First-principles data

Crystal  Functional  Remark  Reaction energy for separately adsorbed reactants and products [eV]
dissociation step *Pt(CH$_{2}$CHCH$_{2}$)$_{2}$ → *Pt(CH$_{2}$CHCH$_{2}$) + *CH$_{2}$CHCH$_{2}$ on the (111) facet of Pt  optB88-vdW//rev-vdW-DF2  this method puts whole depositions too far uphill  -0.21